The band of the symmetric C-H stretch of CH3 bonded to C (mixed with the symmetric C-H stretch of CH2 bonded to C and N; 2 modes per cell) at the reacting site after the step O-SiMe3* + SiH2(NEt2)2 → O-SiH2(NEt2)* + SiMe3(NEt2) (earlier: SiMe3(NMe2) binds at O-H and loses NMe2 as HNMe2) on α-cristobalite SiO2(101) with 4.9 single silanols per nm² (1.6 nm² cell) was studied in r2SCAN+rVV10 (remark: not checked against measurements; the product may have lower forms), where its infrared intensity I_⊥ (per cell, field perpendicular to the surface plane) equals 7.1 km/mol.

Within r2SCAN+rVV10, the band of the antisymmetric N-C stretch of CH2 bonded to C and N (mixed with the rock of CH3 bonded to C; rock of CH2 bonded to C and N; 6 modes per cell) at the reacting site after the step Si-H* + Hf(NEt2)4 → Si-Hf(NEt2)3* + HNEt2 on 2×1-reconstructed (100) face of silicon with one hydrogen atom chemisorbed on every dimer atom (1.2 nm² surface cell) (remark: not checked against measurements; the product may have lower forms) is found to have an infrared intensity I_⊥ (per cell, field perpendicular to the surface plane) of 54 km/mol.